Simulation summary

PET-MAD-S 1.6 (machine-learned potential) gives Y₂BiP₃ in #187 (remark: without LO-TO splitting) a top optical phonon of 296 cm-1.